Calculated properties

[r²SCAN] Sr2ZnF6 (space group Cmce): computed min. direct gap = 5.58 eV
[r²SCAN] Mg2SnS4 (space group P4122): mh* (ab plane) = 1.6 mₑ, mh* (∥ c) = 1.5 mₑ
[r²SCAN] Ni2CuSi4 (space group R-3m): ε2^inter(3 eV) = 14, ε2^inter(5 eV) = 9.3
[r²SCAN] Sc12Ni6Sb (space group Im-3): formation energy per atom = -0.45 eV atom⁻¹
[r²SCAN] In2Ga4O9 (space group P-3c1): me* = 0.23 mₑ
[r²SCAN] La2Rh4InGa3 (space group P-4m2): width of the energy range where the principal components of Re ε differ in sign = 0.00 eV, average interband dielectric loss factor ε″ over the 800–2500 nm band = 42
[r²SCAN+U] cobalt(III) phosphate (CoPO4) (space group I-4): nearest-neighbour P–O distance = 1.54 Å, nearest-neighbour Co–O distance = 1.85 Å
[r²SCAN] AgPS (space group Pnma): electric field gradient (EFG) Vzz at silver nuclei = -7.42 ×10²¹ V/m², EFG asymmetry (Ag) = 0.10, electric field gradient (EFG) Vzz at phosphorus nuclei = -7.36 ×10²¹ V/m², EFG asymmetry (P) = 0.25, electric field gradient (EFG) Vzz at sulfur nuclei = 17.7 ×10²¹ V/m², EFG asymmetry (S) = 0.34
[HSE06] Ca5Pu3N8 (space group R-3m): computed min. direct gap = 0.65 eV
[r²SCAN] V2Ni9Pd (space group P4/mmm): density of states at the Fermi energy = 0.50 per eV per atom
[HSE06] Cs2LiAlBr6 (space group Fm-3m): computed bandgap = 3.60 eV
[r²SCAN] PdPtSi (space group Pnma): average partial charge on palladium by Bader partitioning = -0.12 e, average partial charge on platinum by Bader partitioning = -1.21 e, average partial charge on silicon by Bader partitioning = 1.33 e
[r²SCAN] Sc3Cu4Ge2Si2 (space group Immm): average interband dielectric loss factor ε″ over the 800–2500 nm band = 20
[r²SCAN] ZrTiTa2 (space group F-43m): volume-normalized absorption cross section of a small nanosphere in water (400–700 nm) = 17 μm²/μm³, volume-normalized absorption cross section of a small nanosphere in water (700–1350 nm) = 5.1 μm²/μm³
[r²SCAN] LaZn2AlGe (space group P4/nmm): average partial charge on lanthanum by Bader partitioning = 1.45 e, average partial charge on zinc by Bader partitioning = -0.61 e, average partial charge on aluminum by Bader partitioning = 0.74 e, average partial charge on germanium by Bader partitioning = -0.96 e
[r²SCAN+rVV10] GaGeS3 (space group C2/m): stiffness matrix element C46 = 1.7 GPa